Simulation summary

ZnCd2BeSe4 (space group R3m, rhombohedral) | PET-MAD-S 1.6 (machine-learned potential) | bulk modulus 55 GPa
RuNbSi (space group P4/nmm, tetragonal) | MACE-MPA-0 (machine-learned potential) | bulk modulus 191 GPa
Y3PSe2 (space group P-3m1, trigonal) | DFT-PBEsol | bulk modulus 87 GPa
AgCuAl2Se4 (space group I-4) | DFT-PBEsol | bulk modulus 68 GPa
Sc4AgAl3 (space group Pmmm) | PET-OMAD-S (machine-learned potential) | bulk modulus 76 GPa
InSc3O (space group Pm-3m, cubic) | DFT-PBEsol | bulk modulus 108 GPa
ZnLaSi (space group P63/mmc, hexagonal) | DFT-r2SCAN | bulk modulus 81 GPa
Mg2PN3 (space group Cmc21, orthorhombic) | DFT-PBEsol | bulk modulus 157 GPa